First-principles data

[DFT (r2SCAN)] orthorhombic Al₂ZnPt₂NiZr₃ in Amm2: states at the Fermi level per eV per atom of its element (Zr 4d) = 0.80, states at the Fermi level per eV per atom of its element (Ni 3d) = 0.38, states at the Fermi level per eV per atom of its element (Pt 5d) = 0.21, states at the Fermi level per eV per atom of its element (Zn 3d) = 0.011, states at the Fermi level per eV per atom of its element (Al 3p) = 0.42
[DFT (r2SCAN)] hexagonal La₁₅Ge₉O in P6₃mc: states at the Fermi level per eV per atom of its element (La 5d) = 0.73, states at the Fermi level per eV per atom of its element (La 4f) = 0.067, states at the Fermi level per eV per atom of its element (Ge 4s) = 0.010, states at the Fermi level per eV per atom of its element (Ge 4p) = 0.15, states at the Fermi level per eV per atom of its element (O 2p) = 0.027
[r2SCAN+U+rVV10] triclinic CuPbAg₂Br₆ in P1: states at the Fermi level per eV per atom of its element (Ag 4d) = 0.32, states at the Fermi level per eV per atom of its element (Pb 6s) = 0.024, states at the Fermi level per eV per atom of its element (Pb 6p) = 0.043, states at the Fermi level per eV per atom of its element (Cu 3d) = 0.69, states at the Fermi level per eV per atom of its element (Br 4p) = 0.30
[DFT (r2SCAN)] Sc2Pt2In3Ge in Cm: states at the Fermi level per eV per atom of its element (Sc 3d) = 0.48, states at the Fermi level per eV per atom of its element (Pt 5d) = 0.11, states at the Fermi level per eV per atom of its element (In 5s) = 0.013, states at the Fermi level per eV per atom of its element (In 5p) = 0.16, states at the Fermi level per eV per atom of its element (Ge 4s) = 0.022, states at the Fermi level per eV per atom of its element (Ge 4p) = 0.12
[DFT (r2SCAN)] FeRh2Pt in Pmm2: states at the Fermi level per eV per atom of its element (Fe 3d) = 0.79, states at the Fermi level per eV per atom of its element (Rh 4d) = 1.45, states at the Fermi level per eV per atom of its element (Pt 5d) = 0.58
[DFT (r2SCAN)] orthorhombic In₄PtRhSc₂ in Amm2: states at the Fermi level per eV per atom of its element (Sc 3d) = 0.87, states at the Fermi level per eV per atom of its element (Rh 4d) = 0.36, states at the Fermi level per eV per atom of its element (Pt 5d) = 0.18, states at the Fermi level per eV per atom of its element (In 5s) = 0.037, states at the Fermi level per eV per atom of its element (In 5p) = 0.36
[DFT (r2SCAN)] orthorhombic Ga₅Ir₂Sc₅ in Immm: states at the Fermi level per eV per atom of its element (Sc 3d) = 0.81, states at the Fermi level per eV per atom of its element (Ir 5d) = 0.49, states at the Fermi level per eV per atom of its element (Ga 4s) = 0.025, states at the Fermi level per eV per atom of its element (Ga 4p) = 0.34
[DFT (r2SCAN)] orthorhombic PdPt₂Si in Cmcm: states at the Fermi level per eV per atom of its element (Pt 5d) = 0.37, states at the Fermi level per eV per atom of its element (Pd 4d) = 0.28, states at the Fermi level per eV per atom of its element (Si 3p) = 0.29
[DFT (r2SCAN)] tetragonal Ti₅Ge₄ in P4₁2₁2: states at the Fermi level per eV per atom of its element (Ti 3d) = 1.05, states at the Fermi level per eV per atom of its element (Ge 4s) = 0.006, states at the Fermi level per eV per atom of its element (Ge 4p) = 0.093
[DFT (r2SCAN)] HfRuGa in P-62m: states at the Fermi level per eV per atom of its element (Hf 5d) = 0.79, states at the Fermi level per eV per atom of its element (Ru 4d) = 0.54, states at the Fermi level per eV per atom of its element (Ga 4s) = 0.034, states at the Fermi level per eV per atom of its element (Ga 4p) = 0.50
[DFT (r2SCAN)] tetragonal Au₃Cu₁₂Ni in P4/mmm: states at the Fermi level per eV per atom of its element (Ni 3d) = 0.46, states at the Fermi level per eV per atom of its element (Cu 3d) = 0.076, states at the Fermi level per eV per atom of its element (Au 5d) = 0.058
[DFT (r2SCAN)] hexagonal In₅Mg in P6̄m2: states at the Fermi level per eV per atom of its element (In 5s) = 0.13, states at the Fermi level per eV per atom of its element (In 5p) = 0.34
[DFT (r2SCAN)] tetragonal InRuNi₂C in P4/mmm: states at the Fermi level per eV per atom of its element (Ni 3d) = 0.49, states at the Fermi level per eV per atom of its element (Ru 4d) = 0.83, states at the Fermi level per eV per atom of its element (In 5s) = 0.008, states at the Fermi level per eV per atom of its element (In 5p) = 0.19, states at the Fermi level per eV per atom of its element (C 2p) = 0.24
[DFT (r2SCAN)] monoclinic IrNiCo in C2/m: states at the Fermi level per eV per atom of its element (Co 3d) = 0.96, states at the Fermi level per eV per atom of its element (Ni 3d) = 0.97, states at the Fermi level per eV per atom of its element (Ir 5d) = 0.75
[DFT (r2SCAN)] tetragonal ZnZrSc₂C in P4/mmm: states at the Fermi level per eV per atom of its element (Sc 3d) = 0.53, states at the Fermi level per eV per atom of its element (Zr 4d) = 0.67, states at the Fermi level per eV per atom of its element (Zn 3d) = 0.012, states at the Fermi level per eV per atom of its element (C 2p) = 0.046
[DFT (r2SCAN)] orthorhombic Ag₃Sc₂Y₃ in Immm: states at the Fermi level per eV per atom of its element (Y 4d) = 0.98, states at the Fermi level per eV per atom of its element (Sc 3d) = 1.30, states at the Fermi level per eV per atom of its element (Ag 4d) = 0.060